Computed values

| Compound | Space group | Functional | Result |
|---|---|---|---|
| monoclinic Sn4S5TeSe2 | Cm | MACE-MPA-0 (machine-learned potential) | Hill shear modulus 21.10 GPa; polycrystalline Young's modulus (Hill) 52.41 GPa; highest phonon frequency at q = 0 for the cell used in the calculation 289.4 cm-1; energy relative to the composition-weighted average of Sn4S5Se3 and Sn4S5Te3 in their R3m forms 2.624 meV/atom; Poisson's ratio (Hill) 0.242; polycrystalline longitudinal sound velocity 3.577 km/s |
| trigonal CoPdFeNi | P31m | EAM (force field) | Hill shear modulus 45.61 GPa; polycrystalline Young's modulus (Hill) 124.4 GPa; highest phonon frequency at q = 0 for the cell used in the calculation 272.4 cm-1; energy relative to the composition-weighted average of NiFe2Co and NiPd2Co in their P-6m2 forms -16.14 meV/atom |
| monoclinic CdZn4SSe2Te2 | Cm | Stillinger-Weber (force field) | Hill shear modulus 32.29 GPa; polycrystalline Young's modulus (Hill) 84.35 GPa; highest phonon frequency at q = 0 for the cell used in the calculation 420.7 cm-1; energy relative to the composition-weighted average of Zn5SSe2Te2 and Cd5SSe2Te2 in their Cm forms -5.988 meV/atom; Poisson's ratio (Hill) 0.306; polycrystalline longitudinal sound velocity 4.644 km/s |
| monoclinic ordered SiSe0.5S1.5 | C2 | PET-OMat-S (machine-learned potential) | Hill shear modulus 16.17 GPa; polycrystalline Young's modulus (Hill) 39.06 GPa; highest phonon frequency at q = 0 for the cell used in the calculation 519.0 cm-1; energy relative to the composition-weighted average of SiS2 and SiSe2 in their I-42d forms 5.166 meV/atom; Poisson's ratio (Hill) 0.208; polycrystalline longitudinal sound velocity 4.091 km/s |
| In2Al2SbPAs2 | Pm | DFT-PBE | Hill shear modulus 30.59 GPa; polycrystalline Young's modulus (Hill) 77.41 GPa; highest phonon frequency at q = 0 for the cell used in the calculation 384.9 cm-1; energy relative to the composition-weighted average of InAlPAs and InAlSbAs in their Pmn21 forms 15.22 meV/atom; Poisson's ratio (Hill) 0.265; Vickers hardness HV from an empirical formula 4.619 GPa |
| Sn2GeSiO8 | C2/m | MACE-MPA-0 (machine-learned potential) | Hill shear modulus 115.2 GPa; polycrystalline Young's modulus (Hill) 291.3 GPa; Poisson's ratio (Hill) 0.264; polycrystalline longitudinal sound velocity 7.705 km/s; polycrystalline transverse sound velocity 4.360 km/s; θD from the mean sound velocity 656.3 K |
| Mg2ZnSiO5 | Cmme | rigid-ion Morse (force field) | Hill shear modulus 72.61 GPa; polycrystalline Young's modulus (Hill) 187.5 GPa; highest phonon frequency at q = 0 for the cell used in the calculation 972.8 cm-1; Poisson's ratio (Hill) 0.291; polycrystalline longitudinal sound velocity 7.984 km/s; polycrystalline transverse sound velocity 4.334 km/s |
| orthorhombic WZrSi | Ima2 | MACE-MPA-0 (machine-learned potential) | Hill shear modulus 103.9 GPa; polycrystalline Young's modulus (Hill) 263.8 GPa |